Simulation summary

Formula	Functional	Remark	Result
amorphous Nb0.55Ba0.45Ox	r2SCAN with HSE06's shift	a learned potential made the glass	computed Tauc gap 4.64 eV; refractive index at 633 nm 1.956
amorphous Sb–Te–Se (33 at.% Sb, 52 at.% Te and 15 at.% Se)	r2SCAN with HSE06's shift	a learned potential made the glass; this method failed a lab check: Tauc gap, between like materials	computed Tauc gap 0.714 eV
amorphous Nb0.68La0.32Ox	r2SCAN with HSE06's shift	a learned potential made the glass	computed Tauc gap 4.43 eV; refractive index at 633 nm 2.094
amorphous Bi0.44Ge0.05Te0.51Ox	r2SCAN with HSE06's shift	a learned potential made the glass	computed Tauc gap 3.55 eV; refractive index at 633 nm 2.282
amorphous In–Sb–Te–Se (10 at.% In, 48 at.% Sb, 27 at.% Te and 15 at.% Se)	r2SCAN with HSE06's shift	a learned potential made the glass; this method failed a lab check: Tauc gap, between like materials	computed Tauc gap 0.474 eV
amorphous Ba39Al31Hf30 oxide	r2SCAN with HSE06's shift	a learned potential made the glass	computed Tauc gap 5.34 eV; refractive index at 633 nm 1.826
amorphous Ti0.56La0.19Ga0.15Bi0.1Ox	r2SCAN with HSE06's shift	a learned potential made the glass	computed Tauc gap 3.99 eV; refractive index at 633 nm 2.272
amorphous Hf67La22Al11 oxynitride with 42% N	r2SCAN with HSE06's shift	a learned potential made the glass	computed Tauc gap 3.30 eV; refractive index at 633 nm 2.325